{"compound": "InGaZnO4 (amorphous, quench rate = 270 K/ps)", "system": "O atom (bonded to 1 Ga and 3 Zn; 3.63 Å from the defect) at an O vacancy holding one H (charge -1; as H on metal; the missing O was bonded to 2 In and 1 Ga; nearest metals Zn at 1.7 Å, In at 2.0 Å, In at 2.5 Å, Zn at 3.0 Å and Ga at 3.5 Å)", "method": "DFT-r2SCAN", "remark": "such values missed their lab check; a learned potential made the glass; it may ionize in a larger cell; metals trap two of the electrons, and in HSE06 such forms are almost never as stable as charge +1", "quadrupole coupling C_Q of ¹⁷O [MHz]": -2.84, "field-gradient asymmetry η": 0.73}